## cubic BN [F-43m, no. 216], C(N)-Mg(B), most stable configuration of each charge state
DFT-HSE06 results
remark: not checked against measurements
defect relaxation volume in charge state +1 at EF = E_VBM: 11.7 Å^3
defect relaxation volume in charge state +1 at EF = E_CBM: 12.2 Å^3
lower bound over defect orientations of the formation energy change per unit tensile biaxial strain in the (001) plane, charge +1, Fermi level at VBM: -558 meV/%
largest (most positive) strain derivative of the formation energy among defect orientations, (001) biaxial tension, charge state +1, Fermi level at the valence band maximum: -296 meV/%
dE_f/dε for uniaxial stress ∥ [110] (ε > 0 in tension, q = +1, EF = E_VBM, min. over orientations): -328 meV/%
maximum strain derivative of the defect formation energy over orientations, uniaxial tension along [110], charge state +1, Fermi level at the VBM: -96 meV/%

## tetragonal ZrSiO4 [I41/amd, no. 141], N(O)-Vac(O), most stable configuration of each charge state
DFT-HSE06 results
remark: not checked against measurements
defect relaxation volume in charge state -1 at EF = E_VBM: -0.3 Å^3
defect relaxation volume in charge state -1 at EF = E_CBM: -4.7 Å^3
linear strain dependence of the formation energy under in-plane biaxial tension on (001), defect charge -1, Fermi level pinned at the valence band edge: -13 meV/%
dE_f/dε for uniaxial stress ∥ [100] (ε > 0 in tension, q = -1, EF = E_VBM, min. over orientations): -16 meV/%
maximum strain derivative of the defect formation energy over orientations, uniaxial tension along [100], charge state -1, Fermi level at the VBM: 3 meV/%